crystal  space group  theory  result
ZrSi5N8  F-43m  PBEsol  ρ 4.440 g/cm³; average nearest-neighbor distance 1.859 Å; a 8.012 Å; average of the 4 shortest interatomic distances from the Zr site 1.974 Å
CuGeO2  P4/nmm  rVV10  ρ 5.032 g/cm³; average nearest-neighbor distance 1.987 Å; a 3.778 Å; length of lattice vector c 7.776 Å; average of the 4 shortest interatomic distances from the Cu site 1.933 Å